Simulation summary

formula	space group	theory	result
SrNbO3	I4/mcm	r2SCAN	ΔEf -3.10 eV atom⁻¹
trigonal VMoSSe₃	P3m1	HSE06+D3(BJ)	volume 18.2 Å3/atom
InGa2SbN4	R3m	LDA	density of states within about 0.2 eV of the Fermi energy 0.474 states/eV per atom
rhombohedral ordered Sn₀.₂₅Si₀.₇₅	R3m	B1WC	theoretical band gap Eg 0.82 eV